First-principles data

formula; space group; method; theoretical band-gap energy [eV]
hydrogen iodide; Cmc21; HSE06@PBE; 4.08